Calculated properties

When a nanosheet of aluminum monoselenide in No. 12 (1-layer-thick film) is calculated with r²SCAN, the ionization potential is 5.31 eV.
When epsilon-iron monosilicide(001) (film thickness 8.8 Å) is calculated with PET-MAD-S 1.6 (machine-learned potential), the surface energy is 2.68 J/m².